ωB97X-D3(BJ) run on pre-reactive complex in the gas-phase insertion reaction of MoCl5 with SiCl2 to give Mo(SiCl3)Cl4, doublet finished: entropy change from the isolated reactants at 298 K and 1 bar = -176.6 J/(mol K), molybdenum–chlorine interatomic distance for the additional bond joining the reactants = 2.51 Å, Mayer bond order of the additional Mo–Cl bond between the two reactants = 0.61, sum of Hirshfeld charges on the atoms of the first reactant = 0.09 e, Nα − Nβ on the first reactant fragment = 0.96